Formula & Symmetry & Method & Remark & Result \\
\hline
cubic Ba2BiInO6 & Pn-3 & r2SCAN meta-GGA & - & calculated min. direct gap (incl. SOC) 0.47 eV \\
Ba5V3O12F & P63/m & r2SCAN meta-GGA & - & elastic stiffness C11 101 GPa; elastic stiffness C12 46.3 GPa; elastic stiffness C13 44.7 GPa; elastic stiffness C33 118 GPa; elastic stiffness C44 25.9 GPa \\
orthorhombic Sr2PdGa3 & Pmm2 & r2SCAN meta-GGA & - & CIELAB lightness L* 82; CIELAB a* -5; b* (CIELAB color) 13; C* 14 \\
rhombohedral Cd3InCr8S16 & R3m & r2SCAN meta-GGA & - & formation energy from the elements -0.99 eV atom⁻¹ \\
trigonal KNaSnF6 & P312 & r2SCAN shifted to the HSE06 gap & - & long-wavelength limit of the optical refractive index n_∞ 1.35; high-frequency dielectric constant ε_∞ 1.83; real refractive index (589 nm) 1.36; long-wavelength birefringence 0.008; Δn at 589 nm 0.008; constringence 92 \\
Hf2FeAg & P4/mmm & r2SCAN meta-GGA & - & CIELAB lightness L* 74; CIELAB a* 2; b* (CIELAB color) -1; C* 2 \\
orthorhombic Y4CBiSb & Cmcm & r2SCAN+rVV10 & - & shear modulus G 33.1 GPa; elastic modulus (E) 86.0 GPa; transverse contraction ratio 0.30; density 6.41 g/cm3; K 70.7 GPa; universal elastic anisotropy index 1.4 \\
orthorhombic AuGeTe & Pca21 & HSE06 hybrid DFT & - & calculated band gap E_g 0.00 eV \\
monoclinic C4H4Li2O6 (lithium tartrate) & C2 & r2SCAN+rVV10 & - & electron mass 7° off the ab-plane normal 2.1 m₀; m_e*[010] 7.7 m₀; electron effective mass at 7° from the a axis 20 m₀ \\
triclinic Ho2Cu(SO4)2(TeO3)2 & P-1 & HSE06 hybrid DFT & 4f levels left out & calculated band gap E_g 4.33 eV \\
CaY2Mg3 & P4/mmm & r2SCAN meta-GGA & - & absorption cross section per particle volume (C_abs/V) for a small sphere immersed in water, 400 to 700 nm 24 μm²/μm³; absorption cross section per particle volume (C_abs/V) for a small sphere immersed in water, 700 to 1350 nm 8.1 μm²/μm³ \\
hexagonal V4FeGaC2 & P-6m2 & r2SCAN meta-GGA & - & average Bader volume per V atom 9.5 Å³; average Bader volume per Fe atom 16.0 Å³; average Bader volume per Ga atom 17.4 Å³; average Bader volume per C atom 10.4 Å³ \\